{"formula": "wurtzite carborundum", "case": "B4-type starting model", "xc": "WC", "structural energy difference relative to the P63mc form [meV atom⁻¹]": 4.24}